Calculated properties

With HSE06 hybrid DFT, we obtain for a neutral germanium antisite on the copper site (GeCu) in tetragonal TaCuGe2 (P4/nmm, No. 129) (32-atom cell) a DOS within ~0.4 eV of EF of 0.278 states/eV per atom.
With N12, we obtain for trigonal TiMn2S6 (P-3m1, No. 164) (remark: doubtful: the moment doesn't fit the electron count, so bands are partly filled on this k-mesh) a calculated HOMO-LUMO gap of 0.000 eV.
Calculations on Si substituting for Al in HgGaAlTe4 (I-4) (1 in 5) with HSE06 hybrid DFT yield a calculated width of the largest electronic gap close to EF of 1.484 eV and a calculated HOMO-LUMO gap of 0.000 eV.
Calculations on a neutral oxygen vacancy defect (VO) (site 6 of 6) in monoclinic Sr2H3B5O11 (C2, No. 5) (42-atom cell) with AM05 yield a calculated width of the largest electronic gap close to EF of 4.228 eV and a calculated HOMO-LUMO gap of 4.228 eV.
Calculations on monoclinic BaPtAuBiSb (P2_1/m, No. 11) with GGA-PBEsol yield a formation energy per atom of -0.7 eV atom⁻¹.
With GGA-PBEsol, we obtain for the neutral hydrogen interstitial (H_i) in tetragonal VPt4Ni3 (I4/mmm, No. 139) (32-atom cell) (remark: doubtful) a net magnetic moment of the simulation cell (spin only) of 3.784 Bohr magnetons.
Calculations on C substituting for As (site 3 of 6) in In2GaAs3 (Pm) (1 in 12) with OFR2 (remark: doubtful: it includes the strain energy of another functional's geometry) yield an energy of substitution of 2.9 eV.
Calculations on cubic Rb2LiLuCl6 (Fm-3m, No. 225) with RS-DDH yield a calculated width of the largest electronic gap close to EF of 8.384 eV and a calculated HOMO-LUMO gap of 8.384 eV.
Calculations on a neutral selenium vacancy defect (VSe) in cubic Ta4CuTe4Se4 (F-43m, No. 216) (52-atom cell) with r2SCAN+D3(BJ) yield a DOS within ~0.4 eV of EF of 0.612 states/eV per atom.
Calculations on a neutral Sn-on-Ge antisite (next to 3 Ge and 1 Sn) in Sn2Ge3 (I41) (30-atom cell) with GGA-PBEsol yield a DOS within ~0.4 eV of EF of 0.068 states/eV per atom.
Calculations on a film with its surfaces parallel to the (11-20) planes of NiCuAl3 (about 8 Å thick, with Co for the outermost Al) with r2SCAN meta-GGA (remark: doubtful) yield a work function of 4.4 eV.
With EAM (force field), we obtain for a (100) slab of monoclinic Pt2Au3Ag2 (C2/m, No. 12) (9.5 Å film) a surface energy γ of 1.5 J m-2.
With GGA-PBEsol, we obtain for triclinic Ba2Al3 (P-1, No. 2) a DOS within ~0.4 eV of EF of 0.631 states/eV per atom.
With GGA-PBEsol, we obtain for Na2CdCl4 (Cmmm) a density of 2.872 g cm⁻³, an average nearest-neighbour interatomic distance of 2.674 Å, an a-axis length of 7.979 Å, a cell parameter along the b axis of 11.20 Å, a c of 3.883 Å and an avg. distance from Cl to its 4 NNs of 2.736 Å.
With BEEF-vdW, we obtain for a neutral Pd vacancy in Pd2Au5Ag (Pbam) (32-atom cell, from the pure elements) (remark: doubtful: it includes the strain energy of another functional's geometry) an E_f of 0.6 eV.
With r2SCAN+D3(BJ), we obtain for a sheet of TaSe2 (P-6m2) (1 layer) an energy of cleavage of 0.5 J m-2.